Simulation summary

pristine NiAl(110), surface Al atom (bonded to 6 Ni and 2 Al, and to N of the adsorbate; 0.3 Å above the adsorbate-free surface's top heavy atom) beside intact adsorbed HNEt2, θ = 1.08 nm⁻²; r2SCAN+rVV10; d_min(Al–Ni): 2.50 angstrom; longest Al-Ni bond distance: 2.74 angstrom; shortest Al–Al bond: 2.87 angstrom; longest Al–Al bond length: 2.91 angstrom; length of the Al-N bond to the adsorbed species: 2.11 angstrom